First-principles data

Formula	Symmetry	Functional	Remark	Result
Tl3Ga5O12	Pc	an estimate of the branch point (r2SCAN+rVV10)	-	branch-point energy relative to the valence band maximum 2.58 eV
rutile iridium oxide (100)/tetragonal zirconia (100)	-	r2SCAN+rVV10 with HSE06 band edges	this method failed a lab check: a barrier's change between two metals on one substrate	Φ$_{Bn}$ 2.72 eV; Φ$_{Bp}$ 2.97 eV
cubic lutetium oxide (100) with a cubic barium telluride (100) overlayer, coincidence cell 2	-	r2SCAN+rVV10	-	work per unit area to separate the interface into two free surfaces 1.26 J/m²; smallest cross-interface atomic separation 2.39 Å; interface dipole 0.572 eV
cubic indium oxide (100) with a rhombohedral barium hexafluoronickelate(IV) (10$\bar{1}$0) overlayer	-	r2SCAN+rVV10	-	smallest cross-interface atomic separation 2.15 Å
GaP0.3125Sb0.6875/In0.0625Al0.9375P on In0.0815Ga0.9185As(001)	-	HSE06 with spin–orbit coupling	-	conduction band discontinuity ΔE$_{c}$ (positive if higher in In$_{0.0625}$Al$_{0.9375}$P) -0.510 eV; valence band discontinuity ΔE$_{v}$ (positive if higher in GaP$_{0.3125}$Sb$_{0.6875}$) 1.54 eV; calculated band gap E$_{g}$ of GaP$_{0.3125}$Sb$_{0.6875}$ 0.816 eV; calculated band gap E$_{g}$ of In$_{0.0625}$Al$_{0.9375}$P 1.85 eV
V$_{8}$ZnAl	P4/mmm	a learned potential, on a structure that the potential relaxed and DFT didn't	-	volume of the MLFF-optimized structure without DFT optimization 13.85 A^3/atom; MLIP formation energy (MLIP-relaxed structure, no DFT relaxation) -0.057 eV per atom; MLIP energy above competing phases (MLIP-relaxed structure, no DFT relaxation) 24 meV/atom
NaSi$_{5}$N$_{7}$	P6$_{3}$mc	r2SCAN	-	ΔH$_{f}$ -1.03 eV per atom
barium monosilicide on top of hafnium silicate	-	r2SCAN	a learned potential made the glass	metal work function after separation from the dielectric 2.24 eV; work per unit area to separate the interface without relaxation 2.14 J/m²